Simulation summary

Formula & Space group & Functional & net magnetization [Bohr magnetons per atom] \\
\hline
Bi8Se9 & R-3m & r2SCAN+D4 & 0.0 \\
Na2LaIO6 & R-3 & HSE06 & 0.0 \\